formula  space group  system  functional  average surface energy of the equilibrium crystal shape [J/m^2]  percentage area of the main crystallographic form in the equilibrium habit [%]  equilibrium crystal shape (ECS) flatness  elongation ratio of the Wulff shape  sphericity of the Wulff shape  energy of formation of a 5 nm nanocrystal [eV atom⁻¹]
monoclinic CuVMo₃S₈  P2₁/c, no. 14  face: (0 1 3)  DFT-r2SCAN  0.63  59  3.78  1.13  0.69  -0.807
monoclinic Cu₂HgGeTe₄  P2₁/m, no. 11  -  r2SCAN+rVV10  0.30  33  1.06  1.43  0.85  0.006